First-principles data

## the reaction Mo(C6H6)(CO)3* → Mo(C6H6)(CO)2* + CO* on Mo(110) precovered with 1.7 C6H6 per nm², 1.75 nm² cell
rev-vdW-DF2 results
remark: the barrier may be too high, as the path starts above the reactants' lowest state
Mo–C distance in the transition state, breaking bond: 2.61 angstrom
absolute value of the transition-state imaginary frequency, frozen slab: 130 cm⁻¹
Bader charge on the adsorbate in the transition state (net): -3.01 e
zero-point energy contribution to the forward activation barrier: -0.02 eV